DFT results

With HSE06+D3, we obtain for montroydite (HgO) (space group Pnma) (+2.25% shear strain between [100] and [001]) (remark: doubtful: two programs disagree under rVV10) an average nearest-neighbour interatomic distance of 2.028 angstrom, a minimum first-shell coordination distance d_min of Hg of 2.025 angstrom and a longest Hg–neighbour distance in the first coordination sphere of 2.035 angstrom. Calculations on brookite TiO2 (space group Pbca) (+2.25% shear strain between [100] and [001]) with HSE06 hybrid DFT yield an average nearest-neighbour interatomic distance of 1.873 angstrom, a minimum first-shell coordination distance d_min of Ti of 1.846 angstrom and a longest Ti–neighbour distance in the first coordination sphere of 2.067 angstrom. Calculations on triclinic CdHg₅S₂Se₄ (space group P1) (+1% (001) biaxial strain, out-of-plane dimension fixed) with r2SCAN meta-GGA yield an average nearest-neighbour interatomic distance of 2.617 angstrom, a minimum first-shell coordination distance d_min of Se of 2.679 angstrom and a longest Se–neighbour distance in the first coordination sphere of 2.697 angstrom. Calculations on hexagonal B₂Pt₆Y (space group P6/mmm) (fixed CaPt₆B₂ cell) with r2SCAN meta-GGA yield an average nearest-neighbour interatomic distance of 2.235 angstrom and a ⟨d⟩ from the Y site to its 12 NNs of 3.088 angstrom. With r2SCAN meta-GGA, we obtain for orthorhombic Pd₂Pt (space group Cmcm) (uniaxial ε_[001] = -4.5%, ε⊥ = 0) an average nearest-neighbour interatomic distance of 2.691 angstrom, a minimum first-shell coordination distance d_min of Pt of 2.682 angstrom and a longest Pt–neighbour distance in the first coordination sphere of 2.802 angstrom. With r2SCAN meta-GGA, we obtain for La3YBi4 (space group Cmmm) (+6.75% shear strain between [100] and [001]) an average nearest-neighbour interatomic distance of 3.166 angstrom, a minimum first-shell coordination distance d_min of La of 3.180 angstrom and a longest La–neighbour distance in the first coordination sphere of 3.454 angstrom. Calculations on CsAgCaH4 (space group I4mm) (on the lattice of CsKCaH4) with GGA-PBEsol yield an average nearest-neighbour interatomic distance of 2.228 angstrom and a ⟨d⟩ from the Ag site to its 9 NNs of 2.807 angstrom. Calculations on InAl4P4Sb (space group R3m) (on the lattice of InAl4P4As) with r2SCAN meta-GGA yield an average nearest-neighbour interatomic distance of 2.376 angstrom and a ⟨d⟩ from the Sb site to its 4 NNs of 2.546 angstrom. With GGA-PBEsol, we obtain for tetragonal GeS₄Sn (space group P4̄2c) (fixed SnGeSe₄ cell) an average nearest-neighbour interatomic distance of 2.288 angstrom and a ⟨d⟩ from the S site to its 2 NNs of 2.356 angstrom. With r2SCAN meta-GGA, we obtain for ScZnPO (space group P4/nmm) (on the lattice of YZnPO) an average nearest-neighbour interatomic distance of 2.314 angstrom and a ⟨d⟩ from the Sc site to its 4 NNs of 2.148 angstrom. With r2SCAN meta-GGA, we obtain for rhombohedral BiInPd₃Sn (space group R3) (fixed Au₃InSnBi cell) an average nearest-neighbour interatomic distance of 2.839 angstrom and a ⟨d⟩ from the Pd site to its 8 NNs of 2.955 angstrom. Calculations on Cs3TaS2Se2 (space group Fmm2) (+2% biaxial strain in the (001) plane, other dimensions held) with HSE06 hybrid DFT yield an average nearest-neighbour interatomic distance of 2.789 angstrom, a minimum first-shell coordination distance d_min of S of 2.254 angstrom and a longest S–neighbour distance in the first coordination sphere of 2.254 angstrom. Calculations on cubic HfMoTaW (space group F4̄3m) (fixed TaNbWMo cell) with r2SCAN meta-GGA yield an average nearest-neighbour interatomic distance of 2.793 angstrom and a ⟨d⟩ from the Hf site to its 8 NNs of 2.793 angstrom. With r2SCAN meta-GGA, we obtain for cubic As₄Ge₃ (space group P4̄3m) (fixed Sn₃As₄ cell) an average nearest-neighbour interatomic distance of 2.589 angstrom and a ⟨d⟩ from the Ge site to its 4 NNs of 2.589 angstrom. With GGA-PBEsol, we obtain for cubic BaNiO₆RhSr (space group F4̄3m) (remark: doubtful) an average nearest-neighbour interatomic distance of 2.115 angstrom and a lattice parameter a of 7.821 angstrom. With HSE06 hybrid DFT, we obtain for zinc-blende CdTe (space group F-43m) (+3% shear strain between [001] and [110]) an average nearest-neighbour interatomic distance of 2.833 angstrom, a minimum first-shell coordination distance d_min of Te of 2.833 angstrom and a longest Te–neighbour distance in the first coordination sphere of 2.852 angstrom. With r2SCAN meta-GGA, we obtain for InAsO2 (space group R-3m) (on the lattice of InScO2) an average nearest-neighbour interatomic distance of 2.105 angstrom and a ⟨d⟩ from the As site to its 2 NNs of 2.073 angstrom. Calculations on monoclinic ClHK₂O (space group P2₁/m) (uniaxial ε_[001] = +2%, ε⊥ = 0) with r2SCAN meta-GGA yield an average nearest-neighbour interatomic distance of 2.030 angstrom, a minimum first-shell coordination distance d_min of Cl of 2.923 angstrom and a longest Cl–neighbour distance in the first coordination sphere of 3.659 angstrom. With r2SCAN meta-GGA, we obtain for tetragonal BaGa₄Si₃ (space group P4/mmm) (fixed BaGa₄Al₃ cell) an average nearest-neighbour interatomic distance of 2.742 angstrom and an average Si-site bond length (first coordination sphere) of 2.678 angstrom. Calculations on hexagonal BaPtZn (space group P6₃/mmc) (uniaxial ε_[112̄0] = +2%, ε⊥ = 0) with r2SCAN meta-GGA yield an average nearest-neighbour interatomic distance of 2.861 angstrom, a minimum first-shell coordination distance d_min of Pt of 2.582 angstrom and a longest Pt–neighbour distance in the first coordination sphere of 2.588 angstrom. With r2SCAN meta-GGA, we obtain for HfNbCr4 (space group F-43m) (+3% biaxial strain in the (110) plane, other dimensions held) an average nearest-neighbour interatomic distance of 2.633 angstrom, a minimum first-shell coordination distance d_min of Hf of 2.919 angstrom and a longest Hf–neighbour distance in the first coordination sphere of 3.107 angstrom. Calculations on orthorhombic Al₄InP₅ (space group Imm2) (under +2.25% shear between [100] and [001]) with r2SCAN meta-GGA yield an average nearest-neighbour interatomic distance of 2.382 angstrom, a minimum first-shell coordination distance d_min of Al of 2.362 angstrom and a longest Al–neighbour distance in the first coordination sphere of 2.403 angstrom. Calculations on MgScPtAu (space group F-43m) (on the lattice of MgScPtCu) with r2SCAN meta-GGA yield an average nearest-neighbour interatomic distance of 2.769 angstrom and a ⟨d⟩ from the Au site to its 8 NNs of 2.769 angstrom. Calculations on rhombohedral BaBi₂Se₄ (space group R3̄m) (fixed BaBi₂S₄ cell) with r²SCAN+rVV10 yield an average nearest-neighbour interatomic distance of 2.931 angstrom and an average Se-site bond length (first coordination sphere) of 2.999 angstrom.